- tetragonal Ag$_2$PtH$_4$ [I4/mmm]: r2SCAN density of states within about 0.2 eV of the Fermi level 0.022 states/eV per atom
- CrTaSe4, sheet: optB88-vdW density of states within about 0.2 eV of the Fermi level 0.347 states/eV per atom, spin polarisation near the Fermi level 6.40 %, largest spin moment on one atom 2.521 μB
- FeMn2PtNi4 [P4mm]: PBE (remark: doubtful) density of states within about 0.2 eV of the Fermi level 1.008 states/eV per atom
- orthorhombic CuSiO$_3$ [Pmn2$_1$], under an applied pressure of 2 GPa: r2SCAN+D4 density of states within about 0.2 eV of the Fermi level 0.294 states/eV per atom
- orthorhombic BaSrTa$_2$O$_6$ [Amm2]: PBE density of states within about 0.2 eV of the Fermi level 0.246 states/eV per atom
- NbMo [Cmmm]: r2SCAN density of states within about 0.2 eV of the Fermi level 0.611 states/eV per atom, mean Fermi velocity 7.758 10⁵ m/s
- tetragonal InCuF$_2$Cl$_2$ [P4mm]: PBE+rVV10L density of states within about 0.2 eV of the Fermi level 0.225 states/eV per atom
- tetragonal GeTe$_2$ [P4$_2$/mnm]: LAK density of states within about 0.2 eV of the Fermi level 0.763 states/eV per atom
- hexagonal Au$_4$InGe [P$\bar{6}$m2], constrained to the Li$_4$InGe lattice: PBE density of states within about 0.2 eV of the Fermi level 0.343 states/eV per atom
- TmLa [P-6m2]: PBE density of states within about 0.2 eV of the Fermi level 4.574 states/eV per atom, mean Fermi velocity 0.885 10⁵ m/s, spin polarisation near the Fermi level -70.06 %, largest spin moment on one atom 1.255 μB
- hexagonal Ru$_5$Co [P$\bar{6}$m2], constrained to the Ru$_5$Ir lattice: PBEsol (remark: doubtful) density of states within about 0.2 eV of the Fermi level 0.953 states/eV per atom, largest spin moment on one atom 1.301 μB
- tetragonal Ag$_2$Cu$_2$SeTe [P4mm], constrained to the Na$_2$Cu$_2$SeTe lattice: WC density of states within about 0.2 eV of the Fermi level 0.145 states/eV per atom